Simulation summary

α-aluminum oxide, Cl_O-Mg_Al, spin-1/2 center with charge +1 and roughly C1 symmetry; HSE06 (remark: this charge is never the stable one); net spin on all the Al atoms: -0.02 electrons; net spin on all the Cl atoms: 0.01 electrons; net spin on all the Mg atoms: 0.00 electrons; net spin on all the O atoms: 1.01 electrons